Calculated properties

methylated amorphous SiO$_2$ with 2.8 × 10¹⁴ Si-CH$_3$/cm² and 1.4 × 10¹⁴ OH/cm² (SiOCH model), reaction OH* + Si(OH)(OtBu)3 → C12H27O4Si* + H2O (Si(OH)(OtBu)3 = tris(tert-butoxy)(hydroxy)silane), 1.45 nm² supercell
functional: r2SCAN+rVV10
remark: this method missed its lab check on barriers; one patch of a glass that a learned potential made; the slab may have a lower form
ΔE‡ (from the adsorbed state): 1.49 eV
E$_{TS}$ relative to the separated reactants: 0.40 eV

amorphous Si3N4 with 4.3 NH2 and 4.3 NH per nm², carrying the product of Ru(dmbd)(CO)3 → Ru(dmbd)(CO)2* + CO, reaction Ru(dmbd)(CO)2* + H2 → RuH(CO)2(dmbd·H)*, 1.16 nm² supercell
functional: optB88-vdW//r2SCAN+rVV10
remark: not checked against measurements; a higher saddle may lie on the way; its edge-sharing tetrahedra may be unusually reactive; one patch of a glass that a learned potential made; the slab has a lower form
ΔE‡ (from the adsorbed state): 1.04 eV
E$_{TS}$ relative to the separated reactants: 0.93 eV